DFT results

We ran PET-OMAD-S (machine-learned potential) on a (100)-oriented surface of monoclinic CaTi2WO8 (space group C2/m) (d_slab = 10.5 Å) and found that its specific surface energy is 0.55 J/m².
When orthorhombic Ag2HgSiS4 (space group Pmn2_1) is calculated with DFT (r2SCAN), the average volume per atom is 22.4 Å3/atom.